Computed values

Compound & Symmetry & Case & experiment & Method & Remark & Result \\
\hline
CdMgSSe & P3m1 & (10-10) in-plane biaxial strain of -2.4% & - & HSE06@PBE & - & calculated band gap 2.21 eV \\
MgZnO2 & Cm & Cm order with 50% unlike pairs & - & rigid-ion Morse (force field) & - & volume 11.8 Å³ per atom \\
tetragonal InTe & - & - & formation enthalpy = -17.2 kcal/mol, or -0.373 eV/atom (298 K) & MACE-MPA-0 (machine-learned potential) & - & formation energy -0.32 eV per atom \\
Co$_4$Cu & Cm & uniaxial ε_[100] = -3%, ε$_⊥$ = 0 & - & DFT (PBEsol) & doubtful & energy relative to the unstrained cell 11.39 meV/atom \\
O$_6$PbSnSr$_2$ & Fm-3m & - & - & DFT (r2SCAN) & - & lattice constant a 8.300 Å; density 6.938 g/cm³; mean distance to the nearest neighbour 2.220 Å \\
I$_2$Li$_4$Se$_2$Sr & P4/mmm & -1% strain applied along the [110] axis & - & RPBE & - & mean electron effective mass 0.54 electron masses \\
Pb$_2$S$_6$Ti & P-3m1 & - & - & PBE0 & doubtful: the step to a band edge, which was taken from another method's bands, may not hold here & calculated band gap 1.27 eV \\
SmY2O4Cl & P4/mmm & - & - & DFT (r2SCAN) & - & net magnetic moment 0.62 μB per atom \\